DFT results

With PET-OMat-S (machine-learned potential), we obtain for monoclinic ordered Sn₀.₅Si₀.₅O₂ [P2] (uniaxial strain ε = -2% along [010]) a volume of 14.6 Å^3/atom.